Computed values

Compound & Symmetry & Case & Theory & Remark & Result \\
\hline
Ga$_{7}$AlAs$_{8}$ & P$\bar{4}$m2 & - & PET-OMat-S (machine-learned potential) & without LO-TO splitting & top zone-centre optical mode 368 1/cm \\
SrTiGa$_{4}$ & P6/mmm & - & PBE & doubtful: it includes the strain energy of another functional's geometry & E$_{f}$ -0.30 eV atom⁻¹ \\
GaAlNP & P3m1 & -3% uniaxial strain along [11-20], other dimensions held & MACE-MPA-0+D3(BJ) (machine-learned potential) & - & strain energy per atom 6.300 meV atom⁻¹; uniaxial normal stress (compression negative) -4.468 GPa \\
Sr$_{2}$PbSnO$_{6}$ & P4/mmm & at 2.5 GPa & PBEsol & doubtful & DOS near E$_{F}$ (about ±0.2 eV) 0.014 states/eV per atom \\
V$_{2}$Se$_{5}$ & I4/mmm & at 1.5 GPa & PBEsol & - & volume per atom 32.4 Å^3/atom \\
RuCo$_{3}$NiSi$_{10}$ & Imm2 & - & SevenNet-l3i5 (machine-learned potential) & doubtful: it relaxed to a cell whose proportions differ from the given one's by over 8% & lowest optical phonon frequency at Γ (imaginary shown as negative) 74.87 1/cm \\
WSi$_{3}$C$_{4}$ & P3m1 & - & r²SCAN & - & volume per atom 11.0 Å^3/atom \\
MgMn$_{6}$Ga$_{3}$As$_{3}$ & P$\bar{6}$m2 & - & PET-OMat-S (machine-learned potential) & - & volume per atom 14.3 Å^3/atom \\
LaCrSi$_{2}$O$_{7}$ & Cmme & - & PBE+U & - & a 7.982 angstrom; b 14.18 angstrom; lattice parameter c 4.557 angstrom \\
WZrS2Te2 & Pm & +2.4% uniaxial strain along [010] & PBE+D3(BJ) & - & a 6.134 angstrom; b 3.484 angstrom; lattice parameter c 13.41 angstrom; ρ 6.939 g/cc; average distance from each atom to its closest neighbor 2.587 angstrom; minimum first-shell distance around Zr 2.479 angstrom \\
CuZn$_{2}$O$_{3}$ & C2 & - & PBEsol & - & E$_{f}$ -1.10 eV atom⁻¹ \\
CuAl & P4/mmm & - & PET-OMat-S (machine-learned potential) & doubtful: it relaxed to a cell whose proportions differ from the given one's by over 8%; without LO-TO splitting & top zone-centre optical mode 256 1/cm \\